Calculated properties

[PET-OMat-S (machine-learned potential)] Pd4Au3Ag2Sn3 (P-3m1), (11-20) biaxial strain, ε∥ = +2.4%, ε⊥ = 0: E(ε) − E(0) = 13.44 meV/atom, average of the two in-plane principal stresses (tension taken as positive) = 4.585 GPa
[PET-OMat-S+D3(BJ) (machine-learned potential)] CdI2-type SnSe2, -1.5% strain applied along the [1-100] axis: E(ε) − E(0) = 1.658 meV/atom, σ (uniaxial, tension positive) = -1.413 GPa
[EAM (force field)] FeAl (Pm-3m), +0.8% biaxial strain in the (001) plane: E(ε) − E(0) = 0.442 meV/atom, average of the two in-plane principal stresses (tension taken as positive) = 0.644 GPa
[MACE-MPA-0 (machine-learned potential)] GeSi3 (C2), -4.5% biaxial strain in the (001) plane, other dimensions held: E(ε) − E(0) = 52.22 meV/atom, average of the two in-plane principal stresses (tension taken as positive) = -9.378 GPa
[PBEsol] TaVO5 (Pnma), -3.6% equibiaxial strain in (001): E(ε) − E(0) = 22.63 meV/atom, average of the two in-plane principal stresses (tension taken as positive) = -5.944 GPa
[PBEsol] Li2TaNbO6 (R3), +4.5% biaxial strain in the (0001) plane (remark: doubtful: it includes the strain energy of another functional's geometry): E(ε) − E(0) = 59.34 meV/atom
[PBEsol] ordered Mg0.5Zn0.5O (C2/m), +2% strain applied along the [001] axis: E(ε) − E(0) = 2.704 meV/atom, σ (uniaxial, tension positive) = 4.687 GPa
[PET-OMat-S (machine-learned potential)] V6AlSb (Pm-3), +3% equibiaxial strain in (111): E(ε) − E(0) = 11.21 meV/atom, average of the two in-plane principal stresses (tension taken as positive) = 4.747 GPa